compound & system & method & remark & energy relative to the polar Pca21 film [meV per formula unit] \\
\hline
P21/c HfO2 with N substituting on 3.12% of anion sites, charge-balanced by O vacancies at 1.56% site concentration & Hf32O61N2 cell, energetically most favorable orientation of this phase when held to the polar phase's (001) plane at -2% equibiaxial strain & r2SCAN+rVV10 & not checked against measurements & -40.6 \\
HfO2 + 12.5 at.% Al (cation basis), orthorhombic Pbca, antipolar, with 3.12% of O sites empty to balance the dopant charge & lattice-matched to the polar phase's (111) plane under -2% biaxial strain, own minimum-energy orientation, cation disorder from a single Hf28Al4O62 SQS & HSE06 on r2SCAN+rVV10 geometries & not checked against measurements; a more distorted form of the stress-free polar phase is lower & -20.8 \\